Computed values

Calculations on orthorhombic AgCNS with AM05 yield a calculated smallest direct gap of 2.624 eV.
With HSE06@PBE, we obtain for TeBr in C2/m, no. 12 (+2.25% shear strain between [010] and [100]) a calculated smallest direct gap of 1.544 eV.
With DSH, we obtain for Rb3NaAu2Sb2 in Pm (on the lattice of K3NaAu2Sb2) a calculated smallest direct gap of 1.714 eV.
With evGW@r²SCAN, we obtain for Ge3SiC4 in P-6m2, no. 187 (-1% uniaxial strain along [11-20]) a calculated smallest direct gap of 2.283 eV.